Computed values

a single Co adatom on Cu(100) under 3% of biaxial tension; RPBE (remark: the same calculation in r2SCAN+rVV10 missed its lab check on metal adatoms); adsorption energy from the free atom (negative if bound): -2.689 eV